Relaxed structures from a DFT study of a free-standing 1.24 nm thick (111) film of TiSi2 (Fddd); with a the shortest axis and c the longest, 20 atomic layers, both faces Si-terminated and cut 0.28 Å above the next Si layer, with 4.4 O atoms/nm² adsorbed in an ordered layer on the top face

They can include metastable forms, forms that only their symmetry keeps from distorting, and reference structures, such as a clean host or a free molecule. Many lattices were held, and may come from another functional.

A film (1 O, 14 Si and 6 Ti atoms), relaxed in PBEsol:
21
Lattice="4.7607 0 0 1.2005 4.7371 0 0 0 26.4" pbc="T T F"
Si 3.247 3.554 7.541
Si 3.584 1.194 7.849
Si 1.184 3.271 8.792
Ti 1.212 0.751 9.038
Ti 3.636 2.684 10.035
Si 3.626 0.171 10.265
Si 1.275 2.093 11.22
Si 2.398 4.334 11.496
Si 3.591 1.484 12.422
Ti 4.786 3.701 12.764
Ti 1.222 0.887 13.69
Si 2.434 3.091 13.957
Si 3.609 0.318 14.915
Si 4.762 2.574 15.182
Si 2.474 4.375 16.107
Ti 2.348 1.92 16.491
Si 4.648 1.205 17.305
Ti 4.849 3.782 17.445
O 1.015 1.94 18.379
Si 2.556 3.802 18.614
Si 2.566 1.253 19.126

A film (1 O, 14 Si and 6 Ti atoms), relaxed in PBEsol:
21
Lattice="4.7607 0 0 1.2005 4.7371 0 0 0 26.4" pbc="T T F"
Si 3.182 3.583 7.545
Si 3.511 1.214 7.862
Si 1.118 3.304 8.8
Ti 1.135 0.78 9.036
Ti 3.569 2.71 10.037
Si 3.547 0.201 10.279
Si 1.196 2.115 11.222
Si 2.318 4.356 11.497
Si 3.502 1.509 12.444
Ti 4.704 3.719 12.753
Ti 1.138 0.914 13.698
Si 2.349 3.12 13.973
Si 3.536 0.3 14.924
Si 4.625 2.541 15.199
Si 2.317 4.402 16.154
Ti 2.24 1.901 16.367
Si 4.688 1.354 17.534
Ti 4.785 3.84 17.49
Si 2.573 3.253 18.625
Si 2.637 0.964 18.864
O 1.167 3.883 19.15

A film (1 O, 14 Si and 6 Ti atoms), relaxed in PBEsol:
21
Lattice="4.7607 0 0 1.2005 4.7371 0 0 0 26.4" pbc="T T F"
Si 3.168 3.567 7.515
Si 3.506 1.197 7.852
Si 1.126 3.308 8.797
Ti 1.144 0.781 9.01
Ti 3.584 2.712 10.01
Si 3.565 0.208 10.272
Si 1.213 2.11 11.201
Si 2.338 4.346 11.484
Si 3.514 1.529 12.432
Ti 4.73 3.735 12.729
Ti 1.162 0.919 13.659
Si 2.356 3.14 14.002
Si 3.552 0.321 14.909
Si 4.679 2.524 15.153
Si 2.355 4.429 16.205
Ti 2.298 1.939 16.463
Ti 4.764 3.843 17.26
Si 4.718 1.355 17.624
Si 3.103 2.974 18.93
Si 2.593 0.662 18.967
O 2.747 4.365 19.878

A film (1 O, 14 Si and 6 Ti atoms), relaxed in PBEsol:
21
Lattice="4.7607 0 0 1.2005 4.7371 0 0 0 26.4" pbc="T T F"
Si 3.231 3.558 7.541
Si 3.561 1.187 7.86
Si 1.167 3.276 8.801
Ti 1.188 0.753 9.029
Ti 3.616 2.68 10.037
Si 3.603 0.171 10.276
Si 1.249 2.087 11.217
Si 2.371 4.327 11.489
Si 3.565 1.477 12.439
Ti 4.765 3.692 12.752
Ti 1.183 0.889 13.687
Si 2.404 3.083 13.945
Si 3.59 0.266 14.918
Si 4.699 2.527 15.235
Si 2.414 4.375 16.048
Ti 2.348 1.893 16.386
Ti 4.607 3.855 17.5
Si 4.916 1.243 17.555
Si 2.189 3.589 18.47
Si 2.921 1.376 18.958
O 4.609 2.081 19.022

A film (1 O, 14 Si and 6 Ti atoms), relaxed in PBEsol:
21
Lattice="4.7607 0 0 1.2005 4.7371 0 0 0 26.4" pbc="T T F"
Si 3.225 3.576 7.507
Si 3.577 1.213 7.84
Si 1.179 3.33 8.792
Ti 1.213 0.801 9.003
Ti 3.638 2.737 10.004
Si 3.623 0.229 10.26
Si 1.271 2.135 11.196
Si 2.398 4.374 11.477
Si 3.583 1.558 12.417
Ti 4.797 3.767 12.721
Ti 1.209 0.962 13.657
Si 2.435 3.17 13.973
Si 3.608 0.371 14.874
Si 4.759 2.587 15.192
Si 2.375 4.465 16.094
Ti 2.395 1.965 16.451
Ti 4.775 3.958 17.322
Si 4.821 1.39 17.746
Si 2.102 0.778 18.801
O 4.567 2.717 18.929
Si 2.846 3.091 18.907

A film (1 O, 14 Si and 6 Ti atoms), relaxed in PBEsol:
21
Lattice="4.7607 0 0 1.2005 4.7371 0 0 0 26.4" pbc="T T F"
Si 3.218 3.56 7.521
Si 3.558 1.193 7.852
Si 1.166 3.302 8.795
Ti 1.19 0.775 9.019
Ti 3.618 2.712 10.022
Si 3.602 0.202 10.27
Si 1.25 2.113 11.208
Si 2.371 4.351 11.489
Si 3.559 1.52 12.435
Ti 4.762 3.733 12.736
Ti 1.187 0.929 13.667
Si 2.398 3.14 13.967
Si 3.579 0.323 14.918
Si 4.733 2.549 15.201
Si 2.337 4.491 16.091
Ti 2.359 1.981 16.479
Ti 4.744 3.869 17.34
Si 4.747 1.34 17.636
Si 2.36 3.371 18.661
Si 2.299 0.817 18.781
O 2.382 2.114 19.857

A film (1 O, 14 Si and 6 Ti atoms), relaxed in r2SCAN:
21
Lattice="4.7607 0 0 1.2005 4.7371 0 0 0 26.4" pbc="T T F"
Si 3.109 3.509 7.468
Si 3.589 1.222 7.8
Si 1.16 3.318 8.828
Ti 1.203 0.787 8.978
Ti 3.613 2.73 10
Si 3.598 0.223 10.23
Si 1.257 2.114 11.198
Si 2.362 4.359 11.473
Si 3.548 1.53 12.421
Ti 4.767 3.739 12.732
Ti 1.186 0.929 13.661
Si 2.415 3.136 13.976
Si 3.592 0.318 14.93
Si 4.737 2.547 15.21
Si 2.335 4.492 16.098
Ti 2.377 1.979 16.512
Ti 4.753 3.864 17.353
Si 4.773 1.324 17.656
Si 2.389 3.359 18.714
Si 2.264 0.806 18.821
O 2.394 2.098 19.884
